Computed values

Within DFT-r2SCAN, MoWPt₄Si₆ (Pm) is found to have a min. Mo–1NN distance of 2.529 Å and a maximum distance from Mo to its first-shell neighbors of 2.937 Å.
MnFeCd (Pnma) was studied in SevenNet-l3i5 (machine-learned potential), where its bulk modulus K equals 90 GPa.
RbMgNaTe₂ (I4̄m2) was studied in DD-RSH-CAM, where its calculated lowest direct band-gap energy E_dir equals 3.123 eV.
Within SevenNet-l3i5 (machine-learned potential), CeZnMg (P6₃/mmc) is found to have a mean atomic volume of 22.8 Å^3/atom.
Pb₄Ga₄GeS₁₂ (P4̄2₁c) (+3.6% biaxial strain parallel to (001), zero out-of-plane strain) was studied in DFT-PBEsol (remark: without LO-TO splitting), where its highest Γ-point phonon frequency equals 375 cm^-1.
Within SCAN, LaZrN₂ (R3̄m) is found to have a density of states N(E) averaged over approximately E_F ± 0.2 eV of 0.263 states/eV per atom and an average Fermi velocity of 7.485 10⁵ m/s.
C₈H₆N₂O₂Te₄ (P1̄) (under an applied pressure of 1.5 GPa) was studied in rev-vdW-DF2, where its density of states N(E) averaged over approximately E_F ± 0.4 eV equals 0.077 states/eV per atom.
HfSnGe₂O₈ (C2/m) was studied in MACE-MPA-0 (machine-learned potential), where its ΔH_f equals -2.21 eV/atom.